Simulation summary

The Cl$_{\mathrm{O}}$–V$_{\mathrm{Al}}$ center in corundum (Al$_{2}$O$_{3}$) (charge -1, spin 1/2, about C1 symmetry, nucleus: Cl with 3 Al at 2.18 to 2.37 Å, part of the defect, 2.63 Å from the atom with the most spin) was studied in PBEsol on HSE06 geometries, where its C$_{Q}$(³⁵Cl) equals 16.5 MHz and its ∫(ρ↑ − ρ↓) dV over the atom's Voronoi cell equals 0.093 electrons. The Cl$_{\mathrm{C}}$ defect in diamond (C) (charge +1, spin 1, about C2v symmetry, nucleus: Cl with 4 C at 1.69 to 2.03 Å, part of the defect, 2.03 Å from the atom with the most spin) was studied in HSE (remark: the sign means little, as η is near 1), where its C$_{Q}$(³⁵Cl) equals 53.6 MHz and its electric field gradient asymmetry parameter equals 0.93.